Simulation summary

At the r2SCAN+rVV10 level, BaCa2Se3 (P-3m1) shows a max. phonon frequency of 249 1/cm, a highest LO phonon frequency at Γ of 249 1/cm, an average phonon frequency ⟨ω⟩ of 133 1/cm, a Debye temperature ΘD based on the mean phonon frequency ⟨ω⟩ of 255 K, a max. phononic bandgap width of 0 1/cm and a ZPE of 24.8 meV atom⁻¹.